DFT results

* W_Ga near the a-Al2O3/a-InGaZnO4 interface, 0.5 Å into the amorphous InGaZnO4 from interface 1: HSE06 (remark: one site in one model; one charge is only metastable; includes a wider rearrangement of the stack; this method missed its lab check) Fermi level above the amorphous InGaZnO4 VBM at which charge states +3 and +2 have equal formation energy 3.72 eV
* a Ga vacancy with added 3 H near the interface of amorphous SiO2 on amorphous InGaZnO4 (model 2), 2.4 Å into the amorphous InGaZnO4 from interface 1: r2SCAN (remark: one site in one model; a metastable level in HSE06; the glass itself may hold the carrier; includes a wider rearrangement of the stack; the same calculation in HSE06 missed its lab check) Fermi level above the amorphous InGaZnO4 VBM at which charge states +2 and +1 have equal formation energy 0.82 eV